Compound  Case  Method  Remark  Result
α-cristobalite SiO2(101) with 4.9 single silanols per nm²  surface O atom (bonded to Si, and to W of the adsorbate; 0.3 Å below the adsorbate-free surface's top heavy atom) beside the adsorbed product of the step O-WCl4* + AlMe3 → O-WMeCl3* + AlMe2Cl (earlier: WCl5 binds at O-H and loses Cl as HCl), coverage 0.61 per nm²  HSE06 ΔSCF on r2SCAN+rVV10 geometries  its lab check passed, but had no case like this; the product may have lower forms  O 1s binding energy (referenced to the vacuum level of the adsorbate-free surface, calibrated to one measured line) 537.81 eV; O 1s binding energy shift relative to the substrate peak -0.14 eV
hydroxylated monoclinic HfO2(-111), with 2.3 terminal OH and 2.3 bridging OH per nm²  surface O atom (bonded to 3 Hf, and to Si of the adsorbate; 1.0 Å below the adsorbate-free surface's top heavy atom) beside reacted SiBr4 (split into Br3Si (on Hf and O) and Br (on Hf)), coverage 0.76 per nm²  HSE06 ΔSCF on r2SCAN+rVV10 geometries  its lab check passed, but had no case like this; other products may be lower  O 1s binding energy (referenced to the vacuum level of the adsorbate-free surface, calibrated to one measured line) 536.14 eV; O 1s binding energy shift relative to the substrate peak 0.94 eV
W(110)/a-SiO2/W(110) stack with 1.8 extra O atoms per nm²  added O atom (bonded to 6 W at 1.96 to 2.68 Å; 3.6 Å into the electrode from the electrode's outer plane) at interstitial O (3.6 Å into the electrode from the electrode's outer plane) in a stack  LAK ΔSCF on r2SCAN geometries  atoms' shifts narrowly missed their lab check; one small model of the interface; the stack has a lower, rebuilt form  O 1s core-electron binding energy (CEBE) from the Fermi level, with one-line calibration to experiment 531.85 eV
hydroxylated α-Al2O3(0001) surface with 15.3 bridging OH groups per nm²  surface O atom (bonded to 2 Al, and to V of the adsorbate; accepting an H bond from O; level with the adsorbate-free surface's top heavy atom) beside the adsorbed product of the step O-H* + VOCl3 → O-VOCl2* + HCl, θ = 0.73 nm⁻²  HSE06 ΔSCF on r2SCAN+rVV10 geometries  its lab check passed, but had no case like this; the product may have lower forms  O 1s binding energy (referenced to the vacuum level of the adsorbate-free surface, calibrated to one measured line) 534.34 eV; O 1s binding energy shift relative to the substrate peak 0.19 eV
bare Ta(110)  O atom (bonded to 3 Ta of the surface) of reacted N2O (split into N2 (on Ta) and O (on Ta)), coverage 0.81 per nm²  RPBE ΔSCF on r2SCAN+rVV10 geometries  other products may be lower  E_B(O 1s) (E_F = 0, calibrated to one experimental line) 530.67 eV
hydroxylated wurtzite ZnO(10-10) bearing terminal OH, bridging OH and H2O at 3.0, 3.0 and 3.0 per nm² respectively  surface O atom (bonded to H and Zn, and to Mg of the adsorbate; accepting an H bond from O; 0.1 Å below the adsorbate-free surface's top heavy atom) beside the adsorbed product of the step O-H* + MgCp2 → O-Mg(C5H5)* + CpH, θ = 0.75 nm⁻²  PBEsol ΔSCF on r2SCAN+rVV10 geometries  its lab check passed, but had no case like this; the product may have lower forms  O 1s binding energy (referenced to the vacuum level of the adsorbate-free surface, calibrated to one measured line) 536.34 eV; O 1s binding energy shift relative to the substrate peak 1.29 eV
pristine Cu2O(111)  surface O atom (bonded to 3 Cu, and to Si of the adsorbate; 0.3 Å above the adsorbate-free surface's top heavy atom) beside reacted Si2Cl6 (split into Cl4Si2 (on Cu and O) and 2 × Cl (on Cu)), θ = 0.81 nm⁻²  PBEsol ΔSCF on r2SCAN+rVV10 geometries  its lab check passed, but had no case like this; another termination may be more stable; the surface is metastable, as it has a lower form; other products may be lower; less sure, as electrons probably drifted into a level that the hole pulls down  O 1s binding energy (referenced to the vacuum level of the adsorbate-free surface, calibrated to one measured line) 536.33 eV; O 1s binding energy shift relative to the substrate peak 0.32 eV
Ta2O5 (amorphous, 4.7 surface OH per nm²)  surface O atom (bonded to 2 Ta, and to Al of the adsorbate; 2.2 Å below the adsorbate-free surface's top heavy atom) beside the adsorbed product of the step O-H* + O-AlMe(OiPr)* → (O)2Al(OiPr)* + CH4 (earlier: AlMe2(OiPr) monomer binds at O-H and loses Me as CH4), θ = 0.79 nm⁻²  PBEsol ΔSCF on r2SCAN+rVV10 geometries  its lab check passed, but had no case like this; one small patch, and a learned potential made the glass; the surface is metastable, as it has a lower form; the product may have lower forms  O 1s binding energy (referenced to the vacuum level of the adsorbate-free surface, calibrated to one measured line) 535.63 eV; O 1s binding energy shift relative to the substrate peak 0.28 eV
(010)-oriented β-Ga2O3 with a hydroxylated surface (terminal OH: 5.8 × 10¹⁴ cm⁻², bridging OH: 5.8 × 10¹⁴ cm⁻²)  surface O atom (bonded to 2 Ga, and to Ga of the adsorbate; 1.7 Å below the adsorbate-free surface's top heavy atom) beside the adsorbed product of the step O-H* + GaEt3 → O-GaEt2* + C2H6, θ = 0.73 nm⁻²  HSE06 ΔSCF on r2SCAN+rVV10 geometries  its lab check passed, but had no case like this; the product may have lower forms  O 1s binding energy (referenced to the vacuum level of the adsorbate-free surface, calibrated to one measured line) 535.93 eV; O 1s binding energy shift relative to the substrate peak 0.17 eV
TiN(001)/HfO2(010)/TiN(001) heterostructure with HfO2 in the monoclinic phase  O atom (bonded to 3 Hf at 2.02 to 2.26 Å; 2.4 Å from the defect's centre; 4.5 Å into the monoclinic HfO2(010) from the electrode's outer plane) at an O vacancy (4.4 Å into the monoclinic HfO2(010) from the electrode's outer plane) in a stack  LAK ΔSCF on r2SCAN geometries  atoms' shifts narrowly missed their lab check; one small model of the interface; the stack has a lower, rebuilt form; the oxide's binding energies are probably too high  O 1s core-electron binding energy (CEBE) from the Fermi level, with one-line calibration to experiment 531.11 eV
(OH + H)/Ge(100)-(2×1) (one pair per dimer, all OH on one side of the row)  surface O atom (bonded to H and Ge, and to Hf of the adsorbate; level with the adsorbate-free surface's top heavy atom; one of 2 alike) beside intact adsorbed HfCl4, θ = 0.78 nm⁻²  r2SCAN ΔSCF on r2SCAN+rVV10 geometries  its lab check passed, but had no case like this; at best metastable, as a reacted form is lower  O 1s binding energy (referenced to the vacuum level of the adsorbate-free surface, calibrated to one measured line) 536.81 eV
unpassivated diamond (100) 2×1 with symmetric dimers  O atom (bonded to C, and to C of the surface; accepting an H bond from O) of intact adsorbed acetylacetone (enol), θ = 0.99 nm⁻²  r2SCAN ΔSCF on r2SCAN+rVV10 geometries  at best metastable, as a reacted form is lower  O 1s binding energy (referenced to the vacuum level of the adsorbate-free surface, calibrated to one measured line) 537.98 eV
hydroxylated monoclinic ZrO2(001), with 7.5 bridging OH per nm²  surface O atom (bonded to 2 Zr, and to Al of the adsorbate; 0.6 Å below the adsorbate-free surface's top heavy atom) beside the adsorbed product of the step O-H* + AlMe2Cl → O-AlMeCl* + CH4, coverage 0.93 per nm²  HSE06 ΔSCF on r2SCAN+rVV10 geometries  its lab check passed, but had no case like this; the product may have lower forms  O 1s binding energy (referenced to the vacuum level of the adsorbate-free surface, calibrated to one measured line) 535.04 eV; O 1s binding energy shift relative to the substrate peak -0.01 eV
pristine InP(110)  O atom (in OH; bonded to H, and to In of the surface) of the adsorbed product of the step H2O → OH* + H* (H2O dissociates at a bond to H), θ = 0.68 nm⁻²  r2SCAN ΔSCF on r2SCAN+rVV10 geometries  its lab check passed, but had no case like this; the product may have lower forms  O 1s binding energy (referenced to the vacuum level of the adsorbate-free surface, calibrated to one measured line) 534.61 eV
hydroxylated h-La2O3(0001) with 10.0 OH nm⁻²  O atom (in CH4AlO; bonded to H and Al, and to La of the surface; accepting 2 H bonds from O) of the adsorbed product of the step O-AlMe2* + H2O → O-AlMe(OH)* + CH4 (earlier: AlMe3 monomer binds at O-H and loses Me as CH4), θ = 0.83 nm⁻²  PBEsol ΔSCF on r2SCAN+rVV10 geometries  its lab check passed, but had no case like this; one of several forms of this termination; the surface is metastable, as it has a lower form; the product may have lower forms; a little less sure, as it converged slowly  O 1s binding energy (referenced to the vacuum level of the adsorbate-free surface, calibrated to one measured line) 535.91 eV
bare Pt(111) surface  O atom (bonded to 3 Pt of the surface) of adsorbed atomic O, θ = 0.94 nm⁻²  RPBE ΔSCF on r2SCAN+rVV10 geometries  -  E_B(O 1s) (E_F = 0, calibrated to one experimental line) 530.06 eV
bare anatase TiO2(101)  surface O atom (bonded to 2 Ti, and to Hf of the adsorbate; level with the adsorbate-free surface's top heavy atom; one of 2 alike) beside intact adsorbed HfCl4, coverage 0.86 per nm²  PBEsol ΔSCF on r2SCAN+rVV10 geometries  its lab check passed, but had no case like this  O 1s binding energy (referenced to the vacuum level of the adsorbate-free surface, calibrated to one measured line) 535.86 eV; O 1s binding energy shift relative to the substrate peak 0.19 eV
bare (010) surface of NiSi (space group Pnma, b < a and b < c)  O atom (bonded to C and Ti, and to Ni of the surface) of intact adsorbed Ti(OiPr)4, θ = 0.44 nm⁻²  r2SCAN ΔSCF on r2SCAN+rVV10 geometries  its lab check passed, but had no case like this; the thin slab distorts; the surface is metastable, as it has a lower form; partly dissociated, with a bond stretched by over 18%  E_B(O 1s) (E_F = 0, calibrated to one experimental line) 531.40 eV